Fe2Ga2S5 [P63/mmc]; r2SCAN (remark: not the ground state); net spin moment: 0.9 Bohr magnetons per atom
Mn8Si(1 1 0) slab [I4/mmm, no. 139], 10.4 Å film; PBEsol (remark: doubtful); net spin moment: 0.1 Bohr magnetons per atom
HfCrAl4 [Pmma, no. 51]; r2SCAN; net spin moment: 0.3 Bohr magnetons per atom
GdTiO3 [Pnma], (100) surface, 11.2 Å film; r2SCAN; net spin moment: 1.6 Bohr magnetons per atom
Fe6Co2N(1 0 1) slab [I4/mmm, no. 139], 8.2 Å film; PBEsol; net spin moment: 2.0 Bohr magnetons per atom
AgTl2VCl6, (10-10) thin film, about 12 Å thick (on the ordered crystal's own axes), with I for the outermost Cl; PBEsol; net spin moment: 0.2 Bohr magnetons per atom
Cr2Pd3Pt3 [Fmmm, no. 69]; PBEsol; net spin moment: 0.6 Bohr magnetons per atom
IrRh2Co4(1 0 0) slab [C2/m, no. 12], 4.2 Å film; HSE12s; net spin moment: 1.6 Bohr magnetons per atom
PuMn2Si2(1 0 0) slab [I4/mmm, no. 139], 7.6 Å film; PBEsol; net spin moment: 1.8 Bohr magnetons per atom
Pt5Ni4Cu(1 1 0) slab [P4/mmm, no. 123], 3.8 Å film; r2SCAN; net spin moment: 0.6 Bohr magnetons per atom
Ti4Fe2As3 [Amm2]; PBEsol; net spin moment: 0.2 Bohr magnetons per atom
PdFeOTe [P4/nmm, no. 129]; r2SCAN; net spin moment: 0.9 Bohr magnetons per atom
MnBiO4 [Cmmm], (010) surface, 6.7 Å film; r2SCAN+rVV10; net spin moment: 0.4 Bohr magnetons per atom
half-Heusler NiMnSb [F-43m], (110) surface, 4.1 Å film; LDA; net spin moment: 1.3 Bohr magnetons per atom
Sc2FePt [P4/mmm], (110) surface, 9.0 Å film; PBEsol; net spin moment: 0.4 Bohr magnetons per atom
CoC4N6 [P4_2/mnm, no. 136]; HSEsol; net spin moment: 0.3 Bohr magnetons per atom